A (110)-oriented film of CaPdBi (about 7 Å thick, with La for the outermost Ca) was studied in GGA-PBEsol, where its WF equals 3.6 eV.